PBEsol predicts that SrCaRu2O6 (Amm2) has a density of states N(E) averaged over approximately E_F ± 0.4 eV of 0.661 states/eV per atom. r2SCAN predicts that a neutral Nb vacancy (site 2 of 2) in Nb3WSi8 (Immm) (36-atom cell) has a density of states N(E) averaged over approximately E_F ± 0.4 eV of 0.369 states/eV per atom. r2SCAN predicts that Ag2Cr3S6Te (P-62m) has a density of states N(E) averaged over approximately E_F ± 0.4 eV of 0.343 states/eV per atom, a spin polarization P close to the Fermi level of 77.52 % and a highest spin magnetic moment among all atomic sites of 0.851 μB. PBE predicts that a neutral Ag interstitial in hcp Ag (P63/mmc) (36-atom cell) (remark: doubtful) has a density of states N(E) averaged over approximately E_F ± 0.4 eV of 0.248 states/eV per atom.